Formula, Space group, lab value, Method, Calculated band gap [eV]
yttrium copper germanide (YCuGe), P63/mmc, -, r2SCAN, 0.00
intermetallic LiCoAl2, Fm-3m, -, r2SCAN, 0.00
magnesium iridium germanide (Mg3Ir4Ge), Im-3m, -, r2SCAN, 0.00
rubidium monophosphide, P212121, -, HSE06, 1.67
Ba3TaAs3O, Pnma, -, HSE06, 1.64
NaNbSi2O7·3H2O, P1, -, PBE0, 6.26
CsPbF3, R3c, -, HSE06, 4.79
ullmannite-type IrSbSe, P213, -, r2SCAN+rVV10, 1.49
KZnScSe3, P21/m, -, HSE06, 2.60
Tl3OCl, Pm-3m, -, HSE06, 0.00
sodium barium cobalt hydride (NaBaCoH6), P63mc, -, HSE06, 4.43
rammelsbergite (NiAs2), Pnnm, "band gap = 0.05 eV (β, rammelsbergite, marcasite type, ceramic, thermal gap, approximate, from data at 400-500 K, resistivity vs temperature)", r2SCAN+rVV10, 0.00